First-principles data

harmonic transition-state theory on RPBE//rev-vdW-DF2 gives the reaction CH3F* → CH3* + F* on Co(0001) (remark: the barrier may be too low, as DFT didn't follow the whole path; the reactant is unbound in this method, so this means little) a 200 °C forward rate constant, log10(k/s⁻¹) of 1.8, a 300 °C forward rate constant, log10(k/s⁻¹) of 3.8 and a 400 °C forward rate constant, log10(k/s⁻¹) of 5.2. harmonic transition-state theory on r²SCAN+rVV10//rev-vdW-DF2 gives the reaction Rh(acac)(CO)2* → Rh(CO)2* + acac* on Rh(211) precovered with 11.2 H per nm² (1.78 nm² cell, acac: acetylacetonate) (remark: the same calculation in rev-vdW-DF2 missed its lab check on clean surfaces' barriers; the slab's lower magnetic state isn't used; may be too fast, as any rise to the separated fragments isn't counted) a 200 °C forward rate constant, log10(k/s⁻¹) of 9.0, a 300 °C forward rate constant, log10(k/s⁻¹) of 9.6, a 400 °C forward rate constant, log10(k/s⁻¹) of 10.1 and a base-10 logarithm of the reaction probability per incident gas molecule at 300 °C, if not blocked by the layer of 0.0.